1. tetragonal HgZn2CdSe4 [I-4, tetragonal]: PET-MAD-S 1.6 (machine-learned potential) E_f -0.7 eV/atom
2. monoclinic SnMgLi2S4 [Pc, monoclinic]: DFT-r2SCAN E_f -1.2 eV/atom
3. monoclinic AgInSc2Se4 [P2/m, monoclinic]: DFT-PBEsol E_f -1.1 eV/atom
4. GaAl3P2Sb2 [Amm2]: PET-MAD-S 1.6 (machine-learned potential) E_f -0.4 eV/atom
5. orthorhombic PdBaS2O [Cmcm, orthorhombic]: DFT-PBEsol E_f -1.1 eV/atom
6. tetragonal Pt3Co4 [I4/mmm, tetragonal]: DFT-r2SCAN E_f -0.1 eV/atom
7. orthorhombic Al6W2Ta [C222, orthorhombic]: DFT-HSE06 (remark: doubtful: it includes the strain energy of another functional's geometry) E_f 0.0 eV/atom
8. triclinic CH7Ga3O [P-1, triclinic]: rVV10 E_f 0.1 eV/atom
9. cubic VCu3Se4 [P-43m, cubic], input structure: Cmm2, No. 35: MACE-MPA-0 (machine-learned potential) E_f -0.5 eV/atom
10. rhombohedral Cd2Pb3S5 [R3m, rhombohedral]: vdW-DF-C09 (remark: doubtful: it includes the strain energy of another functional's geometry) E_f -0.7 eV/atom
11. rhombohedral VTaSi2 [R-3m, rhombohedral]: DFT-PBEsol E_f -0.1 eV/atom
12. trigonal Co4Cu5Pt [P3m1, trigonal]: DFT-r2SCAN (remark: doubtful: it includes the strain energy of another functional's geometry) E_f 0.1 eV/atom
13. MnSn6 [Cmcm]: PET-OMat-S (machine-learned potential) E_f 0.1 eV/atom
14. NpCuAsO [P4/nmm]: DFT (LDA) E_f -1.4 eV/atom
15. cubic GdZn2 [Fd-3m, cubic]: DFT-PBEsol (remark: not the ground state) E_f -0.4 eV/atom
16. BiSb3S3Te3 [Pm]: HSE06+D3(BJ) (remark: doubtful: it includes the strain energy of another functional's geometry) E_f -0.2 eV/atom
17. ZrNbZn6 [Amm2]: r2SCAN+SOC (remark: doubtful: it includes the strain energy of another functional's geometry) E_f -0.2 eV/atom
18. monoclinic Nb2Y2CSi2 [C2/m, monoclinic]: DFT-PBEsol E_f -0.6 eV/atom
19. rhombohedral CrCu2I6 [R3, rhombohedral]: SevenNet-l3i5 (machine-learned potential) (remark: doubtful: it includes the strain energy of another functional's geometry) E_f -0.3 eV/atom
20. Ti3Co3IrAl [C2221]: PET-OMat-S (machine-learned potential) E_f -0.6 eV/atom
21. tetragonal RuSi2 [P4/mmm, tetragonal]: DFT (LDA) E_f -0.5 eV/atom; vs experiment: RuSi2 (phase not stated): formation enthalpy = -16 kcal/mol (298 K)
22. orthorhombic MnTl2FCl3 [Immm, orthorhombic]: DFT-PBEsol (remark: not the ground state) E_f -1.3 eV/atom
23. rhombohedral Tl3AsTe3 [R3m, rhombohedral]: PET-OMAD-S (machine-learned potential) E_f -0.1 eV/atom
24. 6H-SiC [P63mc], started as P63mc (form 1): PET-OMAD-S (machine-learned potential) E_f -0.3 eV/atom; vs experiment: formation enthalpy = -65.2 kJ/mol (6H, 298 K)
25. cubic GaCr [Fd-3m, cubic]: DFT-PBEsol E_f 0.1 eV/atom
26. triclinic C24H10F24N10Rh2 [P-1, triclinic]: rVV10 E_f -0.8 eV/atom
27. cubic Ti2NaO4 [Fd-3m, cubic]: WC E_f -3.0 eV/atom
28. tetragonal Ni5Pt2Co [I4/mmm, tetragonal]: MACE-MPA-0 (machine-learned potential) E_f 0.0 eV/atom
29. tetragonal SrHF [P4/nmm, tetragonal]: RPA@r2SCAN E_f -2.4 eV/atom
30. orthorhombic GaLi3Zr2 [Fmmm, orthorhombic]: DFT-r2SCAN E_f 0.0 eV/atom
31. trigonal Ga3B3As4Sb2 [P3m1, trigonal]: MACE-MPA-0 (machine-learned potential) E_f 0.1 eV/atom
32. tetragonal BiCu2Sr2Sb [P-4m2, tetragonal]: BEEF-vdW E_f -0.5 eV/atom